Calculated properties

- baddeleyite-type HfO2, (Sn_Hf + Sn_Hf) complex, charge +1, spin 1/2, about C1 symmetry: DFT-HSE06 net spin on all the Hf atoms -0.03 electrons, net spin on all the O atoms 1.04 electrons, net spin on all the Sn atoms -0.01 electrons